Ga5AlP3As3 (space group P3m1) by PET-MAD-S 1.6 (machine-learned potential) => energy of formation -0.5 eV per atom
Sn3AsO4F3 (space group R3) by r2SCAN => static permittivity 17